ωB97M-V/SMD//B3LYP-D4 with no outer waters predicts that the [Mo(C₂H₄NO₂)(H₂O)₄]²⁺ complex in water (octahedral, quartet, ligand bound by 1 amine N and 1 carboxyl O; ligand, in any protonation state: glycinate) has a WBI(Mo–O_carboxyl) of 0.52, a Wiberg bond index (WBI) for Mo–N(amine) of 0.44, a Mo–Ow Wiberg bond index (min) of 0.32 and a largest Mo–water Wiberg bond order of 0.36.